Crystal & Symmetry & Theory & Remark & Mean electron mass [electron masses] \\
\hline
C$_{24}$H$_{14}$N$_2$O$_2$Se$_2$ & P2$_1$/c, #14 & revTPSS & doubtful & 4.63 \\